{"formula": "germanium dioxide (GeO2)", "sg": "#225", "xc": "LAK", "ΔE (vs. Pa-3 phase) [meV/atom]": 539.9}